Calculated properties

interstitial Si near the interface of Si4O5N2 on Si(001), 1.6 Å into the Si from interface 1, bonded to 1 N + 1 O + 1 Si at charge +2, bonded to 2 Si at charge -1
functional: DFT-HSE06
remark: one site in one model; its depth differs with its charge; this method missed its lab check
isotropic Si-29 hyperfine coupling constant of the atom with the largest spin density, charge state -1: 3.4 MHz